{"compound": "S_Si substitution at the CSL Σ5 (310)[001] symmetric tilt boundary in CaF2-structured CoSi2", "system": "substitutional at the most compressed Si site, one solute per 0.89 nm²", "method": "r2SCAN", "remark": "not checked against measurements", "impurity segregation energy with respect to a substitutional lattice site in bulk CoSi2 (negative if bound) [eV]": -0.09}